Simulation summary

HSE06 predicts that the (010) surface of Si (space group C2/m, monoclinic) (hydrogen-terminated film, 7.7 Å thick) has a distance between the film's outermost nuclei other than H of 5.881 Å and a shortest distance between two atoms other than H of 2.326 Å.